{"formula": "Co", "sg": "P63/mmc", "case": "step running along the [-12-10] direction on the (10-10) facet, monolayer-high step on the unreconstructed (40-41) vicinal surface, 15.8 Å wide terraces with closely spaced top two planes, edge termination second lowest in PBEsol energy, with 6-fold coordinated Co as its least coordinated atom", "xc": "r²SCAN+rVV10 on rescaled PBEsol geometries", "remark": "such dipoles came out smaller than the few measured ones", "step dipole moment per period (positive if it lowers the work function) [D]": 0.237}